First-principles data

Gd2Ti4O11 (space group C2/c)
functional: DFT-HSE06
calculated band gap: 4.88 eV

Cs4Y3USe8 (space group R-3m)
functional: DFT-HSE06
calculated band gap: 0.96 eV

BiIr2SbZr2 (space group Pm)
functional: DFT-HSE06
calculated band gap: 1.58 eV

β-Cl2O3SeZn2
functional: DFT-HSE06
calculated band gap: 5.67 eV

ordered Ba0.5Sr0.5B6 (space group Fm-3m)
functional: DFT-r2SCAN
calculated band gap: 0.00 eV

Cs2PaPb2S6 (space group C2/m)
functional: r2SCAN+rVV10
calculated band gap: 0.00 eV

Ce2CrIrP2O2 (space group P-4m2)
functional: DFT-HSE06
calculated band gap: 0.00 eV

SnSb4Se7 (space group P21/m)
functional: DFT-HSE06
calculated band gap: 0.71 eV

Er2Re3Si5 (space group P4/mnc)
functional: DFT-r2SCAN
remark: 4f levels left out
calculated band gap: 0.00 eV

Ag6AuSb (space group P4/mmm)
functional: DFT-r2SCAN
calculated band gap: 0.00 eV

Hf5N6Y (space group C2/m)
functional: DFT-r2SCAN
calculated band gap: 0.00 eV

BiO6SbW (space group C2)
functional: DFT-r2SCAN
calculated band gap: 2.36 eV

Al2Ca2MnO13Si3 (space group P2_1/m)
functional: DFT-HSE06
calculated band gap: 1.47 eV

Sb2TaZr5 (space group I4/mcm)
functional: DFT-r2SCAN
calculated band gap: 0.00 eV

Ag2Al3Zn3 (space group C2/m)
functional: DFT-r2SCAN
calculated band gap: 0.00 eV

Na3Sb2ScSe6 (space group C2/m)
functional: DFT-HSE06
calculated band gap: 1.71 eV

Sc3Pt4Al (space group P4/mmm)
functional: DFT-r2SCAN
calculated band gap: 0.00 eV

Ag2NaS4U (space group I-4m2)
functional: DFT-HSE06
calculated band gap: 0.48 eV

NdPuRb2Te4 (space group P2/m)
functional: r2SCAN+rVV10
remark: 4f levels left out
calculated band gap: 0.84 eV

O3PuTl (space group Fd-3m)
functional: DFT-HSE06
calculated band gap: 1.59 eV

Li3CuNp2Se6 (space group C2/m)
functional: DFT-r2SCAN
calculated band gap: 0.63 eV

AlCl5Cu (space group C2/c)
functional: DFT-HSE06
calculated band gap: 2.44 eV

C6H9ClN4O5 (space group P-1)
functional: DFT-HSE06
calculated band gap: 4.42 eV

PPd2Sr8 (space group C2/m)
functional: r2SCAN+rVV10
calculated band gap: 0.00 eV